Simulation summary

Hf3RhGe3 [C2/m] | r2SCAN | field gradient Vzz (Rh) 6.02 ×10²¹ V/m² | field gradient's asymmetry (Rh) 0.12
La3CoIn3Ge2 [P-62m] | r2SCAN | field gradient Vzz (La) -3.71 ×10²¹ V/m² | field gradient's asymmetry (La) 0.73 | quadrupole coupling size (La) 18.5 MHz | highest NQR line (La) 3.73 MHz | field gradient Vzz (Co) 6.38 ×10²¹ V/m² | field gradient's asymmetry (Co) 0.00
NaTl2InI4 [P2/m] | r2SCAN+rVV10 | field gradient Vzz (Na) 0.058 ×10²¹ V/m² | field gradient's asymmetry (Na) 0.32 | quadrupole coupling size (Na) 0.146 MHz | highest NQR line (Na) 0.074 MHz | field gradient Vzz (In) -0.66 ×10²¹ V/m² | field gradient's asymmetry (In) 0.84
Hf2Zr3P2Te4 [R-3m] | r2SCAN+rVV10 | field gradient Vzz (Hf) -7.23 ×10²¹ V/m² | field gradient's asymmetry (Hf) 0.00 | quadrupole coupling size (Hf) 589 MHz | highest NQR line (Hf) 126 MHz
LaScMg4 [F-43m] | r2SCAN | field gradient Vzz (La) 0.00 ×10²¹ V/m² | field gradient Vzz (Sc) 0.00 ×10²¹ V/m² | field gradient Vzz (Mg) 0.40 ×10²¹ V/m² | field gradient's asymmetry (Mg) 0.00 | quadrupole coupling size (Mg) 1.93 MHz | highest NQR line (Mg) 0.579 MHz
Ca2Ir4AlSi3 [P-4m2] | r2SCAN | field gradient Vzz (Ca) 1.23 ×10²¹ V/m² | field gradient's asymmetry (Ca) 0.11 | quadrupole coupling size (Ca) 1.22 MHz | highest NQR line (Ca) 0.260 MHz | field gradient Vzz (Al) -0.66 ×10²¹ V/m² | field gradient's asymmetry (Al) 0.00
BaCuIn [Pnma] | r2SCAN | field gradient Vzz (Ba) 5.84 ×10²¹ V/m² | field gradient's asymmetry (Ba) 0.05 | quadrupole coupling size (Ba) 33.3 MHz | highest NQR line (Ba) 16.7 MHz | field gradient Vzz (Cu) 5.04 ×10²¹ V/m² | field gradient's asymmetry (Cu) 0.31
Zr2Ta3Mo [R-3m] | r2SCAN | field gradient Vzz (Zr) 2.81 ×10²¹ V/m² | field gradient's asymmetry (Zr) 0.00 | quadrupole coupling size (Zr) 12.0 MHz | highest NQR line (Zr) 3.59 MHz | field gradient Vzz (Ta) 10.8 ×10²¹ V/m² | field gradient's asymmetry (Ta) 0.08
Mg2(PO4)Cl [Pna21] | r2SCAN | field gradient Vzz (P) 1.14 ×10²¹ V/m² | field gradient's asymmetry (P) 0.41 | field gradient Vzz (Cl) -6.77 ×10²¹ V/m² | field gradient's asymmetry (Cl) 0.30 | quadrupole coupling size (Cl) 13.4 MHz | highest NQR line (Cl) 6.78 MHz
Ni2ScGeO6 [P1] | r2SCAN+U | field gradient Vzz (Sc) 1.36 ×10²¹ V/m² | field gradient's asymmetry (Sc) 0.26 | quadrupole coupling size (Sc) 7.23 MHz | highest NQR line (Sc) 1.54 MHz | field gradient Vzz (Ge) 4.37 ×10²¹ V/m² | field gradient's asymmetry (Ge) 0.41
La2PbSb [Cmcm] | r2SCAN+rVV10 | field gradient Vzz (Pb) -44.4 ×10²¹ V/m² | field gradient's asymmetry (Pb) 0.35 | field gradient Vzz (Sb) -3.90 ×10²¹ V/m² | field gradient's asymmetry (Sb) 0.04 | quadrupole coupling size (Sb) 51.3 MHz | highest NQR line (Sb) 15.4 MHz
BaPd4Al8 [I4/mmm] | r2SCAN | field gradient Vzz (Ba) 5.96 ×10²¹ V/m² | field gradient's asymmetry (Ba) 0.00 | quadrupole coupling size (Ba) 34.0 MHz | highest NQR line (Ba) 17.0 MHz | field gradient Vzz (Pd) -5.06 ×10²¹ V/m² | field gradient's asymmetry (Pd) 0.14
Rb4Ba2SnP4 [Cc] | r2SCAN+rVV10 | field gradient Vzz (Sn) -3.42 ×10²¹ V/m² | field gradient's asymmetry (Sn) 0.72
Mn5S6 [P-31c] | r2SCAN | field gradient Vzz (S) -4.62 ×10²¹ V/m² | field gradient's asymmetry (S) 0.41 | quadrupole coupling size (S) 7.75 MHz | highest NQR line (S) 3.98 MHz
C7H9ClN4O [P-1] | r2SCAN+rVV10 | field gradient Vzz (O) -12.5 ×10²¹ V/m² | field gradient's asymmetry (O) 0.76 | quadrupole coupling size (O) 7.75 MHz | highest NQR line (O) 2.13 MHz | field gradient Vzz (Cl) 3.09 ×10²¹ V/m² | field gradient's asymmetry (Cl) 0.52
KTl2Sn2Br7 [Imm2] | r2SCAN+rVV10 | field gradient Vzz (Sn) -8.26 ×10²¹ V/m² | field gradient's asymmetry (Sn) 0.63